First-principles data

According to PBEsol, the Ta_C defect in 3C-silicon carbide (F4̄3m) (q = +1, with off-site relaxation of the tantalum atom) (remark: from a small supercell, whose images affect the defect strongly) has an on-site spring constant k_min of tantalum in the most compliant direction of 13.7 eV/Å², an on-site force constant of Ta along the intermediate principal axis of 35.0 eV/Å² and an on-site IFC of Ta (stiffest axis) of 35.0 eV/Å².